DFT results

Crystal & Symmetry & System & Method & Remark & Result \\
\hline
monoclinic hafnium oxide & - & hafnium–oxygen divacancy (Vac_Hf–Vac_O), 3-fold Hf-coordinated O site, mean distance 2.08 Å, total magnetic moment 0 μB for q = -2 and 1 μB for q = -3, metastable configuration for q = -2 & r²SCAN + one-dimensional multiphonon theory with HSE06 coupling & such values missed their lab check badly, and real capture can be far faster & direct nonradiative multiphonon electron capture cross section at T = 300 K, initial charge state -2 2.4e-20 cm² \\
monoclinic ZrO2 & P21/c & As on O's site, on the O site with 3 Zr neighbours at a mean 2.09 Å, net spin 0 μB at charge +5 and 1 μB at charge +4, in a metastable form at charge +4 & HSE06 + one-dimensional multiphonon theory & it has rearranged away from the named sites; one charge is never the lowest (negative U); from an extrapolated curve; other routes probably dominate; depends on where the coupling is taken; such values missed their lab check badly, and real capture can be far faster & direct nonradiative multiphonon electron capture cross section at T = 300 K, initial charge state +5 4e-18 cm²; direct nonradiative multiphonon electron capture cross section at T = 150 K, initial charge state +5 2.1e-18 cm²; direct nonradiative multiphonon electron capture cross section at T = 450 K, initial charge state +5 1.2e-17 cm²; direct multiphonon rate coefficient for electron capture at T = 300 K into the defect with initial charge q = +5 2.7e-11 cm³/s; thermal activation energy of σn near 300 K, electron capture at q = +5 0.05 eV \\
wurtzite gallium nitride & - & arsenic-vacancy pair (As_N–Vac_N), total magnetization (μB): 1 for q = 0, 0 for q = -1 & HSE06 + one-dimensional multiphonon theory & such values missed their lab check badly, and real capture can be far faster & direct nonradiative multiphonon electron capture cross section at T = 300 K, initial charge state 0 4.8e-16 cm²; direct nonradiative multiphonon electron capture cross section at T = 150 K, initial charge state 0 6e-16 cm²; direct nonradiative multiphonon electron capture cross section at T = 450 K, initial charge state 0 4e-16 cm²; direct multiphonon rate coefficient for electron capture at T = 300 K into the defect with initial charge q = 0 1.2e-08 cm³/s; thermal activation energy of σn near 300 K, electron capture at q = 0 -0.01 eV \\
rock-salt magnesium oxide & - & osmium-on-magnesium substitution, total magnetization (μB): 2 for q = +2, 1 for q = +1 & r²SCAN + one-dimensional multiphonon theory with HSE06 coupling & other routes probably dominate; such values missed their lab check badly, and real capture can be far faster & σp(T = 300 K) for direct multiphonon capture of a hole at a defect of charge +1 1.9e-24 cm² \\
cassiterite (tin dioxide) & - & rhenium-on-tin substitution, total magnetization (μB): 1 for q = +2, 2 for q = +1 & HSE06 + one-dimensional multiphonon theory & depends on where the coupling is taken; such values missed their lab check badly, and real capture can be far faster & σp(T = 300 K) for direct multiphonon capture of a hole at a defect of charge +1 7.1e-21 cm²; σp(T = 150 K) for direct multiphonon capture of a hole at a defect of charge +1 3.6e-22 cm²; σp(T = 450 K) for direct multiphonon capture of a hole at a defect of charge +1 4.6e-20 cm²; hole trapping coefficient at 300 K via direct multiphonon emission, trap charge state +1 prior to capture 7e-14 cm³/s; Ea of the hole-capture cross-section σp(T) around 300 K (initial charge state q = +1) 0.12 eV \\
2H-aluminum nitride & - & calcium-vacancy pair (Ca_Al–Vac_N), total magnetization (μB): 0 for q = +2, 1 for q = +1 & HSE06 + one-dimensional multiphonon theory & such values missed their lab check badly, and real capture can be far faster & σp(T = 300 K) for direct multiphonon capture of a hole at a defect of charge +1 2.4e-19 cm²; σp(T = 150 K) for direct multiphonon capture of a hole at a defect of charge +1 2.6e-20 cm²; σp(T = 450 K) for direct multiphonon capture of a hole at a defect of charge +1 7e-19 cm²; hole trapping coefficient at 300 K via direct multiphonon emission, trap charge state +1 prior to capture 2.2e-12 cm³/s; Ea of the hole-capture cross-section σp(T) around 300 K (initial charge state q = +1) 0.07 eV \\
monoclinic IGZO (InGaZnO4) & P2/m, No. 10 & tin-vacancy pair (Sn_Ga–Vac_Zn), no cation disorder, net spin moment per supercell 1 μB in charge state 0 and 0 μB in charge state -1 & r²SCAN + one-dimensional multiphonon theory with HSE06 coupling & one charge is never the lowest (negative U); such values missed their lab check badly, and real capture can be far faster & direct nonradiative multiphonon electron capture cross section at T = 300 K, initial charge state 0 8.2e-21 cm² \\
rutile (titanium dioxide) & - & iridium-on-titanium substitution, total magnetization (μB): 1 for q = 0, 0 for q = -1 & DD-r²SCAN + one-dimensional multiphonon theory with HSE06 coupling & depends on the cell's size; depends on where the coupling is taken; such values missed their lab check badly, and real capture can be far faster & direct nonradiative multiphonon electron capture cross section at T = 300 K, initial charge state 0 1.2e-19 cm² \\
monoclinic gallium oxide & - & strontium-on-gallium substitution, Ga site surrounded by 6 O atoms averaging 2.00 Å away, m_tot(q = 0) = 1 μB, m_tot(q = -1) = 0 μB & HISS + one-dimensional multiphonon theory with HSE06 coupling & the same atoms are lower as another defect; the host also self-traps holes; from an extrapolated curve; near or past the s-wave limit, so it only shows fast capture; such values missed their lab check badly, and real capture can be far faster & σp(T = 300 K) for direct multiphonon capture of a hole at a defect of charge -1 1.1e-13 cm² \\
sinoite (disilicon dinitride oxide) & - & fluorine-on-oxygen substitution, total magnetic moment 1 μB for q = 0 and 0 μB for q = -1, metastable configuration at q = 0 & HISS + one-dimensional multiphonon theory with HSE06 coupling & one charge is never the lowest (negative U); it has rearranged away from the named sites; one vibration describes it poorly; from an extrapolated curve; other routes probably dominate; such values missed their lab check badly, and real capture can be far faster & σp(T = 300 K) for direct multiphonon capture of a hole at a defect of charge -1 7.5e-16 cm² \\
rhombohedral lanthanum aluminate & - & bismuth-on-aluminum substitution, total magnetization (μB): 0 for q = +2, 1 for q = +1 & DD-r²SCAN + one-dimensional multiphonon theory with HSE06 coupling & one charge is never the lowest (negative U); other routes probably dominate; such values missed their lab check badly, and real capture can be far faster & direct nonradiative multiphonon electron capture cross section at T = 300 K, initial charge state +2 6.8e-20 cm² \\
alpha-alumina & R-3c, No. 167 & gallium-vacancy pair (Ga_Al–Vac_O), total magnetization (μB): 1 for q = -1, 0 for q = -2 & HISS + one-dimensional multiphonon theory with HSE06 coupling & depends on where the coupling is taken; such values missed their lab check badly, and real capture can be far faster & direct nonradiative multiphonon electron capture cross section at T = 300 K, initial charge state -1 1.5e-16 cm² \\
cubic yttrium oxide & Ia-3, No. 206 & fluorine-on-oxygen substitution, total magnetic moment 1 μB for q = 0 and 0 μB for q = -1, metastable configuration at q = -1 & r²SCAN + one-dimensional multiphonon theory with HSE06 coupling & a lower electronic state was found; one charge would lose its carrier to a band; such values missed their lab check badly, and real capture can be far faster & direct nonradiative multiphonon electron capture cross section at T = 300 K, initial charge state 0 1e-17 cm² \\
B4 zinc oxide & - & nickel-on-zinc substitution, total magnetization (μB): 3 for q = +1, 2 for q = 0 & r²SCAN + one-dimensional multiphonon theory with HSE06 coupling & the carrier changes its orbital on the way; from an extrapolated curve; other routes probably dominate; such values missed their lab check badly, and real capture can be far faster & direct nonradiative multiphonon electron capture cross section at T = 300 K, initial charge state +1 3.1e-17 cm² \\
rutile germanium dioxide & - & osmium-on-germanium substitution, total magnetization (μB): 0 for q = +2, 1 for q = +1 & HSE06 + one-dimensional multiphonon theory & other routes probably dominate; such values missed their lab check badly, and real capture can be far faster & σp(T = 300 K) for direct multiphonon capture of a hole at a defect of charge +1 4.1e-23 cm²; σp(T = 150 K) for direct multiphonon capture of a hole at a defect of charge +1 6.7e-24 cm²; σp(T = 450 K) for direct multiphonon capture of a hole at a defect of charge +1 8.8e-23 cm²; hole trapping coefficient at 300 K via direct multiphonon emission, trap charge state +1 prior to capture 4.2e-16 cm³/s; Ea of the hole-capture cross-section σp(T) around 300 K (initial charge state q = +1) 0.06 eV \\
HfZrO4 & Pc & Sc on Hf's site next to a vacancy of O, on the O site with 2 Hf + 1 Zr neighbours at a mean 2.11 Å, net spin 1 μB at charge -2 and 0 μB at charge -3, in a metastable form at charge -2 & DD-r²SCAN + one-dimensional multiphonon theory with HSE06 coupling & the pair isn't bound at some charges; depends on where the coupling is taken; such values missed their lab check badly, and real capture can be far faster & direct nonradiative multiphonon electron capture cross section at T = 300 K, initial charge state -2 1.1e-16 cm² \\
sphalerite-type cadmium telluride & - & osmium-on-cadmium substitution, total magnetization (μB): 1 for q = +1, 2 for q = 0 & DD-r²SCAN + one-dimensional multiphonon theory with HSE06 coupling & the spin is unsure; from an extrapolated curve; other routes probably dominate; such values missed their lab check badly, and real capture can be far faster & direct nonradiative multiphonon electron capture cross section at T = 300 K, initial charge state +1 5.1e-22 cm² \\
cubic indium oxide & - & manganese-on-indium substitution, 6-fold O-coordinated In site, mean distance 2.19 Å, total magnetic moment 3 μB for q = +1 and 4 μB for q = 0, metastable configuration for q = +1 & DD-r²SCAN + one-dimensional multiphonon theory with HSE06 coupling & from an extrapolated curve; other routes probably dominate; depends on where the coupling is taken; such values missed their lab check badly, and real capture can be far faster & direct nonradiative multiphonon electron capture cross section at T = 300 K, initial charge state +1 1.7e-17 cm² \\
β-silicon nitride & P6_3/m, No. 176 & magnesium-silicon pair (Mg_Si–Si_N), N site surrounded by 3 Si atoms averaging 1.74 Å away, m_tot(q = -2) = 1 μB, m_tot(q = -3) = 0 μB & DD-r²SCAN + one-dimensional multiphonon theory with HSE06 coupling & the pair isn't bound at some charges; the repulsion is overstated; depends on where the coupling is taken; such values missed their lab check badly, and real capture can be far faster & direct nonradiative multiphonon electron capture cross section at T = 300 K, initial charge state -2 7.4e-21 cm² \\
quartz (silica) & P3_221, No. 154 & magnesium-vacancy pair (Mg_Si–Vac_O), total magnetic moment 0 μB for q = 0 and 1 μB for q = -1, metastable configuration at q = 0 & HSE06 + one-dimensional multiphonon theory & it has rearranged away from the named sites; the carrier changes its orbital on the way; one vibration describes it poorly; other routes probably dominate; such values missed their lab check badly, and real capture can be far faster & σp(T = 300 K) for direct multiphonon capture of a hole at a defect of charge -1 9.3e-20 cm²; σp(T = 150 K) for direct multiphonon capture of a hole at a defect of charge -1 4.4e-20 cm²; σp(T = 450 K) for direct multiphonon capture of a hole at a defect of charge -1 2.8e-19 cm²; hole trapping coefficient at 300 K via direct multiphonon emission, trap charge state -1 prior to capture 5.3e-13 cm³/s; Ea of the hole-capture cross-section σp(T) around 300 K (initial charge state q = -1) 0.05 eV \\
zinc-blende InP & F-43m & Sb on In's site, net spin 0 μB at charge +2 and 1 μB at charge +1 & HSE06 + one-dimensional multiphonon theory & from an extrapolated curve; such values missed their lab check badly, and real capture can be far faster & direct nonradiative multiphonon electron capture cross section at T = 300 K, initial charge state +2 2.7e-13 cm²; direct nonradiative multiphonon electron capture cross section at T = 150 K, initial charge state +2 2.9e-13 cm²; direct nonradiative multiphonon electron capture cross section at T = 450 K, initial charge state +2 2.5e-13 cm²; direct multiphonon rate coefficient for electron capture at T = 300 K into the defect with initial charge q = +2 1.1e-05 cm³/s; thermal activation energy of σn near 300 K, electron capture at q = +2 0.00 eV \\
4H-silicon carbide & - & fluorine-vacancy pair (F_C–Vac_C), h and k C sites, moment 0 μB for q = +1 and 1 μB for q = 0, metastable structure for q = 0 & r²SCAN + one-dimensional multiphonon theory with HSE06 coupling & it has rearranged away from the named sites; other routes probably dominate; such values missed their lab check badly, and real capture can be far faster & σp(T = 300 K) for direct multiphonon capture of a hole at a defect of charge 0 4e-24 cm² \\
hexagonal lanthanum oxide & - & tin-on-lanthanum substitution, total magnetic moment 0 μB for q = +1 and 1 μB for q = 0, metastable configuration at q = +1 & r²SCAN + one-dimensional multiphonon theory with HSE06 coupling & one charge is never the lowest (negative U); other routes probably dominate; such values missed their lab check badly, and real capture can be far faster & direct nonradiative multiphonon electron capture cross section at T = 300 K, initial charge state +1 5.4e-18 cm² \\
zinc-blende ZnTe & - & tin-on-zinc substitution, total magnetization (μB): 0 for q = +2, 1 for q = +1 & DD-r²SCAN + one-dimensional multiphonon theory with HSE06 coupling & other routes probably dominate; depends on where the coupling is taken; such values missed their lab check badly, and real capture can be far faster & σp(T = 300 K) for direct multiphonon capture of a hole at a defect of charge +1 9.8e-22 cm² \\